Simulation summary

Ga3Nb2Hf3 (P63/mcm) (r2SCAN-optimized geometry) was studied in r2SCAN + Boltzmann transport with a constant relaxation time (remark: this method missed its lab check on Hall coefficients for a constant mean free path; a component's sign depends on the scattering that is assumed), where its normal Hall coefficient at 295 K (low field along a, negative for n-type conduction) equals -3.78 ×10⁻¹⁰ m³/C, its low-field ordinary Hall coefficient R_H at 295 K for B ∥ c equals 4.54 ×10⁻¹⁰ m³/C and its directional mean of the ordinary Hall coefficient for ω_cτ ≪ 1 at 295 K (R_H < 0 for electrons) equals -1.01 ×10⁻¹⁰ m³/C.
Zn2Ca (P63/mmc) (r2SCAN-optimized geometry) was studied in HSE06 + Boltzmann transport with a constant relaxation time (remark: the same calculation in r2SCAN missed its lab check on Hall coefficients for a constant mean free path), where its normal Hall coefficient at 295 K (low field along a, negative for n-type conduction) equals 1.44 ×10⁻¹⁰ m³/C, its low-field ordinary Hall coefficient R_H at 295 K for B ∥ c equals 1.90 ×10⁻¹⁰ m³/C and its directional mean of the ordinary Hall coefficient for ω_cτ ≪ 1 at 295 K (R_H < 0 for electrons) equals 1.59 ×10⁻¹⁰ m³/C.
Within r2SCAN + spin-orbit coupling + Boltzmann transport with a constant relaxation time, ThSi2-type BaGe2 (I41/amd) (r2SCAN structure) (remark: the same calculation in r2SCAN missed its lab check on Hall coefficients for a constant mean free path) is found to have a normal Hall coefficient at 295 K (low field along a, negative for n-type conduction) of 6.42 ×10⁻¹⁰ m³/C, a low-field ordinary Hall coefficient R_H at 295 K for B ∥ c of 4.38 ×10⁻¹⁰ m³/C and a directional mean of the ordinary Hall coefficient for ω_cτ ≪ 1 at 295 K (R_H < 0 for electrons) of 5.74 ×10⁻¹⁰ m³/C.
Within HSE06 + Boltzmann transport with a constant relaxation time, CdTi2 (I4/mmm) (r2SCAN-optimized geometry) (remark: the same calculation in r2SCAN missed its lab check on Hall coefficients for a constant mean free path; a component's sign depends on the scattering that is assumed) is found to have a normal Hall coefficient at 295 K (low field along a, negative for n-type conduction) of 13.0 ×10⁻¹⁰ m³/C, a low-field ordinary Hall coefficient R_H at 295 K for B ∥ c of 2.58 ×10⁻¹⁰ m³/C and a directional mean of the ordinary Hall coefficient for ω_cτ ≪ 1 at 295 K (R_H < 0 for electrons) of 9.55 ×10⁻¹⁰ m³/C.
Sn2Sc (I41/amd) (r2SCAN-optimized geometry) was studied in LAK + Boltzmann transport with a constant relaxation time (remark: the same calculation in r2SCAN missed its lab check on Hall coefficients for a constant mean free path; so anisotropic that a polycrystal's value can lie far from the mean), where its normal Hall coefficient at 295 K (low field along a, negative for n-type conduction) equals -1.88 ×10⁻¹⁰ m³/C, its low-field ordinary Hall coefficient R_H at 295 K for B ∥ c equals -0.666 ×10⁻¹⁰ m³/C and its directional mean of the ordinary Hall coefficient for ω_cτ ≪ 1 at 295 K (R_H < 0 for electrons) equals -1.47 ×10⁻¹⁰ m³/C.
Within LAK + Boltzmann transport with a constant relaxation time, LaAuAl (Pnma) (r2SCAN structure, axes b < c < a) (remark: the same calculation in r2SCAN missed its lab check on Hall coefficients for a constant mean free path) is found to have a normal Hall coefficient at 295 K (low field along a, negative for n-type conduction) of 3.99 ×10⁻¹⁰ m³/C, an ordinary R_H (B ∥ b, B → 0, 295 K) of -3.61 ×10⁻¹⁰ m³/C, a low-field ordinary Hall coefficient R_H at 295 K for B ∥ c of 1.86 ×10⁻¹⁰ m³/C and a directional mean of the ordinary Hall coefficient for ω_cτ ≪ 1 at 295 K (R_H < 0 for electrons) of 0.747 ×10⁻¹⁰ m³/C.
Pt2Ca (P63/mmc) (r2SCAN-optimized geometry) was studied in PBEsol + Boltzmann transport with a constant relaxation time (remark: the same calculation in r2SCAN missed its lab check on Hall coefficients for a constant mean free path; a component's sign depends on the scattering that is assumed), where its normal Hall coefficient at 295 K (low field along a, negative for n-type conduction) equals -6.87 ×10⁻¹⁰ m³/C, its low-field ordinary Hall coefficient R_H at 295 K for B ∥ c equals 2.83 ×10⁻¹⁰ m³/C and its directional mean of the ordinary Hall coefficient for ω_cτ ≪ 1 at 295 K (R_H < 0 for electrons) equals -3.63 ×10⁻¹⁰ m³/C.
CsCl-type PdLu (r2SCAN-optimized geometry) was studied in PBEsol + Boltzmann transport with a constant relaxation time (remark: the same calculation in r2SCAN missed its lab check on Hall coefficients for a constant mean free path), where its 295 K ordinary Hall coeff. (low field, − for electrons, + for holes) equals -0.787 ×10⁻¹⁰ m³/C.
Cu2ScSi2 (I4/mmm) (r2SCAN-optimized geometry) was studied in PBEsol + Boltzmann transport with a constant mean free path (remark: the same calculation in r2SCAN missed its lab check), where its normal Hall coefficient at 295 K (low field along a, negative for n-type conduction) equals 1.84 ×10⁻¹⁰ m³/C, its low-field ordinary Hall coefficient R_H at 295 K for B ∥ c equals 1.24 ×10⁻¹⁰ m³/C and its directional mean of the ordinary Hall coefficient for ω_cτ ≪ 1 at 295 K (R_H < 0 for electrons) equals 1.64 ×10⁻¹⁰ m³/C.
Within PBEsol + Boltzmann transport with a constant relaxation time, Co2CaSi2 (I4/mmm) (r2SCAN-optimized geometry) (remark: the same calculation in r2SCAN missed its lab check on Hall coefficients for a constant mean free path) is found to have a normal Hall coefficient at 295 K (low field along a, negative for n-type conduction) of 2.85 ×10⁻¹⁰ m³/C, a low-field ordinary Hall coefficient R_H at 295 K for B ∥ c of -1.23 ×10⁻¹⁰ m³/C and a directional mean of the ordinary Hall coefficient for ω_cτ ≪ 1 at 295 K (R_H < 0 for electrons) of 1.49 ×10⁻¹⁰ m³/C.
NiSrGe2 (Cmcm) (geometry optimized at the r²SCAN level, axis convention c < a < b) was studied in PBEsol + Boltzmann transport with a constant mean free path (remark: the same calculation in r2SCAN missed its lab check; a component's sign depends on the scattering that is assumed; so anisotropic that a polycrystal's value can lie far from the mean), where its normal Hall coefficient at 295 K (low field along a, negative for n-type conduction) equals 2.99 ×10⁻¹⁰ m³/C, its ordinary R_H (B ∥ b, B → 0, 295 K) equals -0.124 ×10⁻¹⁰ m³/C, its low-field ordinary Hall coefficient R_H at 295 K for B ∥ c equals 0.791 ×10⁻¹⁰ m³/C and its directional mean of the ordinary Hall coefficient for ω_cτ ≪ 1 at 295 K (R_H < 0 for electrons) equals 1.22 ×10⁻¹⁰ m³/C.
orthorhombic tungsten monoboride (geometry optimized at the r²SCAN level, axis convention c < a < b) was studied in PBEsol + Boltzmann transport with a constant relaxation time (remark: the same calculation in r2SCAN missed its lab check on Hall coefficients for a constant mean free path), where its normal Hall coefficient at 295 K (low field along a, negative for n-type conduction) equals -0.862 ×10⁻¹⁰ m³/C, its ordinary R_H (B ∥ b, B → 0, 295 K) equals -0.967 ×10⁻¹⁰ m³/C, its low-field ordinary Hall coefficient R_H at 295 K for B ∥ c equals -2.02 ×10⁻¹⁰ m³/C and its directional mean of the ordinary Hall coefficient for ω_cτ ≪ 1 at 295 K (R_H < 0 for electrons) equals -1.28 ×10⁻¹⁰ m³/C.
Within PBEsol + Boltzmann transport with a constant relaxation time, Pd2YSi2 (I4/mmm) (r2SCAN-optimized geometry) (remark: the same calculation in r2SCAN missed its lab check on Hall coefficients for a constant mean free path) is found to have a normal Hall coefficient at 295 K (low field along a, negative for n-type conduction) of 1.16 ×10⁻¹⁰ m³/C, a low-field ordinary Hall coefficient R_H at 295 K for B ∥ c of -1.17 ×10⁻¹⁰ m³/C and a directional mean of the ordinary Hall coefficient for ω_cτ ≪ 1 at 295 K (R_H < 0 for electrons) of 0.384 ×10⁻¹⁰ m³/C.
NaLi5Sn4 (R3m) (r2SCAN structure) was studied in r2SCAN + spin-orbit coupling + Boltzmann transport with a constant mean free path (remark: the same calculation in r2SCAN missed its lab check), where its normal Hall coefficient at 295 K (low field along a, negative for n-type conduction) equals -12.5 ×10⁻¹⁰ m³/C, its low-field ordinary Hall coefficient R_H at 295 K for B ∥ c equals -4.33 ×10⁻¹⁰ m³/C and its directional mean of the ordinary Hall coefficient for ω_cτ ≪ 1 at 295 K (R_H < 0 for electrons) equals -9.80 ×10⁻¹⁰ m³/C.
Within PBEsol + Boltzmann transport with a constant mean free path, MgNiGe (Pnma) (r2SCAN structure, axes b < a < c) (remark: the same calculation in r2SCAN missed its lab check; the mean Hall coefficient's sign depends on the scattering that is assumed; so anisotropic that a polycrystal's value can lie far from the mean) is found to have a normal Hall coefficient at 295 K (low field along a, negative for n-type conduction) of -0.851 ×10⁻¹⁰ m³/C, an ordinary R_H (B ∥ b, B → 0, 295 K) of -0.210 ×10⁻¹⁰ m³/C, a low-field ordinary Hall coefficient R_H at 295 K for B ∥ c of -0.137 ×10⁻¹⁰ m³/C and a directional mean of the ordinary Hall coefficient for ω_cτ ≪ 1 at 295 K (R_H < 0 for electrons) of -0.399 ×10⁻¹⁰ m³/C.
Within r2SCAN + Boltzmann transport with a constant mean free path, Mg3Ba2Si4 (C2/m) (at the r2SCAN equilibrium geometry, lattice constants ordered b < a < c) (remark: this method missed its lab check; a component's sign depends on the scattering that is assumed; the bands' parts of the mean Hall coefficient nearly cancel, so unequal scattering could change even its sign) is found to have a directional mean of the ordinary Hall coefficient for ω_cτ ≪ 1 at 295 K (R_H < 0 for electrons) of 4.01 ×10⁻¹⁰ m³/C.